compound & symmetry & case & functional & remark & substitution energy [eV] \\
\hline
YAgAl$_4$Ge$_2$ & R-3m, #166 & substitutional copper on the silver site, site fraction 1/4 & DFT (PBEsol) & - & -0.59 \\
GeSi$_7$ & R3m, #160 & substitutional indium on the silicon site (site 12 of 14), site fraction 1/42 & DFT (r2SCAN) & doubtful & 1.18 \\